{"compound": "regular near-interface Ge–Ge bond in GeO2/Ge(001) model 2", "system": "0.0 Å into the Ge from interface 1, total charge 0, reaction: Ge-Ge + HF → Ge-F + H-Ge", "method": "HSE06", "remark": "one path at one site in one model; may include a change elsewhere in the stack; not checked against measurements", "energy of the reaction-path starting point relative to the neutral site and HF at infinite separation [eV]": -0.09, "energy of the transition state with respect to the neutral site plus free HF [eV]": 1.86}
{"compound": "dissociation of adsorbed SiH2I2 into adsorbed SiHI2 and adsorbed H on the Si-terminated (011) surface of PtSi (b < a < c setting) precovered with 5.1 F per nm²", "system": "1.58 nm² cell", "method": "RPBE//rev-vdW-DF2", "reverse Ea relative to isolated adsorbed products [eV]": 0.25}
{"compound": "bare Mo(110) surface", "system": "band of the wag of H bonded to B and Mo (2 modes per cell) at the reacting site after the step BH3 → BH2* + H*, 1.1 nm² cell", "method": "PBEsol", "remark": "such values missed their lab check in r2SCAN+rVV10; the product may have lower forms", "intensity-weighted harmonic frequency ΣI_iω_i/ΣI_i [cm^-1]": 404}
{"compound": "gaseous MoCp2F", "system": "name: bis(cyclopentadienyl)fluoromolybdenum", "method": "binary-encounter-Bethe (BEB) theory on G0W0 levels//ωB97X-D3(BJ)", "remark": "not checked against measurements", "8 eV total electron ionisation (EI) cross-section [Å²]": 0.729, "10 eV total electron ionisation (EI) cross-section [Å²]": 1.83, "12 eV total electron ionisation (EI) cross-section [Å²]": 3.61, "15 eV total electron ionisation (EI) cross-section [Å²]": 7.06, "20 eV total electron ionisation (EI) cross-section [Å²]": 13.6, "30 eV total electron ionisation (EI) cross-section [Å²]": 22.9}
{"compound": "gaseous ZnMe(vinyl)", "system": "name: methyl(vinyl)zinc", "method": "binary-encounter-Bethe (BEB) theory on G0W0 levels//ωB97X-D3(BJ)", "remark": "this method missed its lab check", "maximum total electron-impact ionization cross section [Å²]": 11.5}
{"compound": "the reaction SiH2C(CH3)(NCH3)2* → SiHC(CH3)(NCH3)2* + H* on Ni/Si-terminated NiSi(010) (axes b < a < c)", "method": "optB88-vdW//rev-vdW-DF2", "remark": "the same calculation in rev-vdW-DF2 missed its lab check", "forward activation barrier from the adsorbed reactant [eV]": 0.48}
{"compound": "gaseous AsH2(OSiMe3)", "system": "name: (trimethylsiloxy)arsine", "method": "G0W0@ωB97X-D3(BJ)//ωB97X-D3(BJ)", "ionisation energy of occupied level 1, counted from the highest, degenerate levels grouped [eV]": 9.9, "ionisation energy of occupied level 2, counted from the highest, degenerate levels grouped [eV]": 10.5, "ionisation energy of occupied level 3, counted from the highest, degenerate levels grouped [eV]": 10.7, "ionisation energy of occupied level 4, counted from the highest, degenerate levels grouped [eV]": 11.8, "ionisation energy of occupied level 5, counted from the highest, degenerate levels grouped [eV]": 12.7, "ionisation energy of occupied level 6, counted from the highest, degenerate levels grouped [eV]": 13.5}
{"compound": "adsorbed Au monomer on compressively strained Cu(100) (3%, biaxial)", "method": "transition-state theory on PBEsol with r²SCAN+rVV10's prefactor", "remark": "not checked against measurements; the prefactor is assumed, and may be tenfold off", "rate constant kex(25 °C) per path for exchange with a surface atom [s⁻¹]": 2e-07, "rate constant kex(100 °C) per path for exchange with a surface atom [s⁻¹]": 0.0013, "rate constant kex(250 °C) per path for exchange with a surface atom [s⁻¹]": 29, "rate constant kex(400 °C) per path for exchange with a surface atom [s⁻¹]": 7500}
{"compound": "cubic diamond (carbon)", "system": "nitrogen–vacancy defect pair (NC–VC), net spin 2 μB at charge -1 and 1 μB at charge -2", "method": "DD-r²SCAN", "remark": "such values missed their lab check", "vertical emission energy for radiative capture of an electron by the defect in charge state -1 [eV]": 0.40, "vertical photoionization energy for electron emission from charge state -2 [eV]": 0.62, "vertical PL energy, valence band hole captured by the defect at q = -2 [eV]": 4.97, "vertical photoionisation energy for hole release from charge state -1 [eV]": 5.19}
{"compound": "hydroxylated (001) surface of monoclinic HfO2 with 7.6 bridging OH groups per nm²", "system": "surface O atom (bonded to O and 3 Hf; 3.4 Å below the adsorbate-free surface's top heavy atom) beside reacted F2 (split into 2 × F (on Hf)), coverage 0.95 per nm²", "method": "r²SCAN+rVV10", "remark": "other products may be lower", "internuclear distance of the oxygen-oxygen bond [Å]": 1.48, "length of the shortest oxygen–hafnium bond [Å]": 2.13, "longest O–Hf bond length [Å]": 2.31}
{"compound": "reaction Ir(PF3)* → Ir* + PF3* on Si-terminated IrSi(011) (axes b < a < c) precovered with 10.2 P per nm²", "system": "1.57 nm² cell", "method": "optB88-vdW//rev-vdW-DF2", "remark": "the same calculation in rev-vdW-DF2 missed its lab check on clean surfaces' barriers; the surface itself rearranges; the layer rearranges into a higher form than its reference, and a lower one may exist; an adsorbed state may be short-lived", "reverse Ea relative to isolated adsorbed products [eV]": 0.42}
{"compound": "bare Ir(111) surface", "system": "band of the symmetric C-H stretch of CH3 bonded to Ir (one mode per cell) at the reacting site before the step Me* → CH2* + H* (earlier: Me is adsorbed alone), 1.0 nm² cell", "method": "PBEsol", "mean length of the bonds involved in the stretch [Å]": 1.102}
{"compound": "reaction HCOOH* → HCO* + OH* on Ru(10-15) precovered with 1.2 dmpd per nm²", "system": "1.69 nm² cell, dmpd: 2,4-dimethylpentadienyl", "method": "harmonic transition-state theory on r²SCAN+rVV10//rev-vdW-DF2", "remark": "the same calculation in rev-vdW-DF2 missed its lab check on clean surfaces' barriers", "log10(k1/s⁻¹), forward step, T = 200 °C": 8.6, "log10(k1/s⁻¹), forward step, T = 300 °C": 9.4, "log10(k1/s⁻¹), forward step, T = 400 °C": 10.0, "log10 kb (s⁻¹ per site, unit coverages) at 300 °C": -2.2}
{"compound": "Pd-for-Ru substitution in amorphous Ru50Zr50", "system": "mean over sites", "method": "RPBE on r²SCAN geometries", "remark": "not checked against measurements; a learned potential made the glass; sites were chosen for an easy hop of the host's atom", "binding energy of the solute–V_Ru pair at neighbouring sites (positive = bound) [eV]": 0.00, "ΔE‡ for the hop into a neighboring Ru vacancy [eV]": 0.75}
{"compound": "Ni (nickel)", "system": "tin–vacancy pair moving on the nickel sublattice, path: the lowest for long-range travel", "method": "RPBE", "remark": "this method missed its lab check", "migration barrier at a hydrostatic volumetric strain of -1.5% [eV]": 1.223, "migration barrier at a hydrostatic volumetric strain of +1.5% [eV]": 1.155, "minimum hopping barrier among orientations at ε_biaxial = -2% in the (111) plane [eV]": 1.244, "minimum hopping barrier among orientations at ε_biaxial = +2% in the (111) plane [eV]": 1.134, "migration energy at -1% strain under uniaxial stress along [100], most favorable orientation [eV]": 1.156, "migration energy at +1% strain under uniaxial stress along [100], most favorable orientation [eV]": 1.130}
{"compound": "the reaction CHOH* → COH* + H* on Rh(100)", "method": "RPBE//rev-vdW-DF2", "forward activation barrier from the adsorbed reactant [eV]": 0.30}
{"compound": "Si3N4 (amorphous, surface NH2: 4.3 nm⁻², surface NH: 4.3 nm⁻²)", "system": "etch step (*N)2Si(OH)2 + H2O(g) → (*N)Si(OH)3 + *NH (H2O breaking the Si-N back bond, with a neighbouring group of the surface as the proton's relay; once the site has reacted with 1 H2O), at the Si that starts bonded to O at 1.65, O at 1.66, N at 1.74 and N at 1.74 Å, whose 1.74 Å bond breaks, 1.16 nm² cell", "method": "r²SCAN+rVV10", "remark": "not checked against measurements; its edge-sharing tetrahedra may be unusually reactive; one patch of a glass that a learned potential made; one site of one small amorphous model; the surface is metastable, as it has a lower form", "relative energy of the product (separated reactants = 0) [eV]": -1.04}
{"compound": "3-atom zinc cluster on oxygen-covered W(110) (1/2 monolayer, three-fold hollows, 2×1)", "system": "lowest form found, unreacted with the surface", "method": "RPBE", "remark": "the same calculation in r2SCAN+rVV10 missed its lab check", "binding energy per atom relative to isolated adatoms (positive = bound) [eV]": 0.18, "single-atom removal energy, referenced to an isolated adatom on the surface [eV]": 0.31, "E_f/atom, referenced to the bulk metal [eV]": 0.20, "per-atom atomization energy of the supported cluster, to free atoms and the bare surface [eV]": 0.54}
{"compound": "AlN (aluminum nitride)", "system": "carbon–gallium defect pair (CN–GaAl), charge 0, spin 1/2, about C1 symmetry, nucleus: N with 4 Al at 1.89 to 1.92 Å, 3.01 Å from the atom with the most spin", "method": "HSE06", "l = 1 component of the spin population in the atom's PAW sphere [electrons]": 0.042}
{"compound": "amorphous InGaO_x (In/Ga = 1/5)", "system": "O atom (neighbours Ga at 1.86 Å (which has 4 O), Ga at 1.87 Å (4 O), Ga at 2.13 Å (5 O)), defect-free, quenched sample 3, 1 eV broadening, energy scale calibrated to ZnO's measured peak", "method": "LAK with a full core hole on r²SCAN geometries", "remark": "such values missed their lab check; a learned potential made the glass", "O K-edge onset energy (σ = 0.25 Mb) [eV]": 532.31, "intensity-weighted mean energy of the O K-edge absorption (528–548 eV) [eV]": 538.70, "energy of the 1st of 4 peaks in the oxygen K-edge X-ray absorption spectrum [eV]": 534.4, "O K-edge absorption peak energy (2nd of 4 peaks) [eV]": 536.9, "position of the 3rd of 4 oxygen K-edge X-ray absorption peaks [eV]": 538.6, "4th peak energy in O K-XANES (of 4 peaks) [eV]": 540.0}
{"compound": "reaction Co(tmeda)Cl2* → Co(CH3N(CH3)CH2CHN(CH3)CH3)Cl2* + H* on Si-terminated CoSi2(111) precovered with 6.1 Co per nm²", "system": "1.49 nm² cell, tmeda: tetramethylethylenediamine", "method": "optB88-vdW//rev-vdW-DF2", "remark": "the same calculation in rev-vdW-DF2 missed its lab check on clean surfaces' barriers; the barrier may be too high, as the path starts above the reactants' lowest state", "ETS − E(gas-phase reactant) [eV]": -1.28}
{"compound": "fluorine incorporated in place of oxygen in an amorphous Ga-Zn-O network (Ga-to-Zn ratio of 5 to 1)", "system": "at an O site originally bonded to Ga at 1.79 Å, Ga at 1.88 Å, Ga at 1.91 Å", "method": "DD-PBE0", "remark": "a learned potential made the glass; not checked against measurements; one site in one model; one of its charges may have a lower form; it settled at another place or with other bonds", "Ec − ε(1+/1-) [eV]": 0.93}
{"compound": "(Be, Zr)-codoped w-GaN with Be on 4.17% and Zr on 4.17% of cation sites", "system": "stress-free, one quasi-random Ga44Be2Zr2N48 cell", "method": "HSE06", "remark": "the same calculation in r2SCAN+rVV10 missed its lab check", "in-plane optical dielectric constant (perpendicular to c)": 5.18, "out-of-plane optical dielectric constant (parallel to c)": 5.33}
{"compound": "Janus monolayer of SnS-type Si2STe with the SiS half above and the SiTe half below", "system": "in a form with the polar displacement along the diagonal, on its own relaxed lattice", "method": "r²SCAN+rVV10", "remark": "not checked against measurements; the gap closes away from the polar form, so it's sensitive to the k-mesh", "E − E_polar [meV per 4-atom cell]": 114.37}
{"compound": "Ti2AlN", "space_group": "P6_3/mmc", "system": "rhodium diffusion via vacancies, on Al's site, paired with a vacancy of Al", "method": "r2SCAN", "remark": "this method missed its lab check; diffusion in real samples may be far faster", "activation energy of diffusion with equilibrium vacancies, referenced to bulk Al [eV]": 4.13}
{"compound": "amorphous InGaO_x (In/Ga = 1/2)", "system": "O atom (neighbours Ga at 1.84 Å (which has 4 O), Ga at 1.90 Å (4 O), Ga at 1.93 Å (4 O); 3.87 Å from the defect) at an O vacancy (charge +2; the missing O was bonded to 2 In and 1 Ga; nearest metals Ga at 2.2 Å, In at 2.5 Å, Ga at 2.5 Å, In at 2.9 Å and In at 3.5 Å)", "method": "LAK with a full core hole on r²SCAN geometries", "remark": "such values missed their lab check; a learned potential made the glass", "change in oxygen K-edge X-ray absorption onset energy from that of the same atom without the defect [eV]": 0.54, "change in oxygen K-edge X-ray absorption centroid energy from that of the same atom without the defect [eV]": -0.09}
{"compound": "Si-Si bond-breaking attack of OH⁻(aq) on the Si(SiH3)F2-SiH3 cluster model of silicon", "system": "1 further explicit water, etchant at 1 mol/L, associative path", "method": "ωB97M-V/C-PCM//B3LYP-D4", "remark": "this method missed its lab check; with so few waters the barrier may be far off", "activation free energy at 25 °C (largest rise from the reactants or any earlier minimum) [kJ mol⁻¹]": 32.6, "log10 of the reaction rate per bond in 1/s from the Eyring equation at 25 °C with 1 M etchant": 7.1}
{"compound": "product complex of the gas-phase abstraction Ru(CH2CHCH2)2(cod) + CH3 → Ru(cyclo[CH2CH2CHCHCH2CHCHCH])(CH2CHCH2)2 + CH4", "system": "doublet; cod: 1,5-cyclooctadiene", "method": "PW6B95-D3(BJ)//ωB97X-D3(BJ)", "remark": "not checked against measurements", "298 K enthalpy referenced to the isolated reactants [kJ mol⁻¹]": -70.9}
{"compound": "Cu(CH3N(CH2)CH2CH(CH3)O)(dmap) adsorbed on Al/Cu-terminated θ-CuAl2(101)", "system": "dmap: 1-dimethylamino-2-propoxide", "method": "rev-vdW-DF2", "remark": "the surface itself rearranges; some starts fell apart, so it may be short-lived", "longest intra-adsorbate C-N bond length [Å]": 1.50, "d_max(C-C) within the adsorbate [Å]": 1.54, "C–O bond length in the adsorbate [Å]": 1.43}
{"compound": "single Ge atom adsorbed on Ag(111)", "method": "transition-state theory on PBEsol with r²SCAN+rVV10's prefactor", "remark": "the same calculation in r2SCAN+rVV10 missed its lab check on barriers; the prefactor is assumed, and may be tenfold off", "rate constant kex(25 °C) per path for exchange with a surface atom [s⁻¹]": 0.031, "rate constant kex(100 °C) per path for exchange with a surface atom [s⁻¹]": 18, "rate constant kex(250 °C) per path for exchange with a surface atom [s⁻¹]": 26000, "rate constant kex(400 °C) per path for exchange with a surface atom [s⁻¹]": 1.5e+06}
{"compound": "Al- and Ta-codoped o-Hf0.5Zr0.5O2 (Pca2₁), Al at 6.25% and Ta at 6.25% of the cation sublattice", "system": "(001) film at 0% biaxial strain, one quasi-random Hf14Zr14Al2Ta2O64 cell, uniform polarization reversal through the tetragonal structure", "method": "PBEsol", "remark": "not checked against measurements; the tetragonal structure is distorted", "transition-state energy for polarization switching, relative to the initial polar state [meV per formula unit]": 41.2, "energy offset of the reversed-polarization state from the starting state, without dopant migration [meV per formula unit]": 2.9, "Ps = ΔP/2 along the c axis [μC cm⁻²]": 49.2}
{"compound": "Q³ α-cristobalite SiO2(101) surface (4.9 SiOH nm⁻²)", "system": "band of the torsion of OH bonded to Zr (one mode per cell) at the reacting site after the step Zr-O-H* + Hf(NMe2)4 → Zr-O-Hf(NMe2)3* + HNMe2 (earlier: ZrCl4 binds at O-H and loses Cl as HCl, then H2O replaces the grafted group's Cl with OH, releasing HCl (three times)), 1.6 nm² cell", "method": "r²SCAN+rVV10", "remark": "such values missed their lab check in r2SCAN+rVV10; the product may have lower forms; less sure, as it couples to atoms that were held", "harmonic frequency [cm^-1]": 354}